Compound	Symmetry	Method	Density of states within about 0.2 eV of the Fermi energy [states/eV per atom]
Cd (cadmium metal)	P6/mmm, No. 191	PBE	0.414